First-principles data

r2SCAN with HSE06's shift predicts that amorphous In–Ga–Sn–Zn–O (19.6 at.% In, 9 at.% Ga, 7.1 at.% Sn, 3.5 at.% Zn and 60.7 at.% O) (remark: a learned potential made the glass) has a refractive index at 633 nm of 2.083.
r2SCAN meta-GGA gives amorphous Hf56Zr44 oxide (remark: a learned potential made the glass) a static dielectric constant of 22.4.
r2SCAN meta-GGA predicts that amorphous Al–Si–Hf–O (33 at.% Al, 3.5 at.% Si, 2.3 at.% Hf and 61.2 at.% O) (remark: a learned potential made the glass) has a static dielectric constant of 8.97.
r2SCAN+rVV10 predicts that amorphous Al–Ti–Nb–O (19.4 at.% Al, 12.6 at.% Ti, 3.9 at.% Nb and 64.1 at.% O) (remark: a learned potential made the glass) has a density of 3.677 g/cm³, a Young's modulus of 137 GPa, a mean coordination of the cations of 5.13, a mean bond length of 1.885 Å and a formation energy of -3.18 eV/atom.
r2SCAN with HSE06's shift gives amorphous Ga30Si13Ge7Te50 (remark: a learned potential made the glass) a refractive index at 1550 nm of 3.526.
r2SCAN with HSE06's shift predicts that amorphous Hf40Al35Zr25 oxynitride with 47% N (remark: a learned potential made the glass) has a computed Tauc gap of 3.53 eV and a refractive index at 633 nm of 2.322.
r2SCAN meta-GGA gives amorphous B–Si–Mg–Al–O (12.3 at.% B, 11.9 at.% Si, 10.7 at.% Mg, 4.8 at.% Al and 60.2 at.% O) (remark: a learned potential made the glass) a static dielectric constant of 5.69.
r2SCAN meta-GGA predicts that amorphous La–Zr–Al–O (22 at.% La, 10.2 at.% Zr, 5.7 at.% Al and 62 at.% O) (remark: a learned potential made the glass) has a static dielectric constant of 24.4.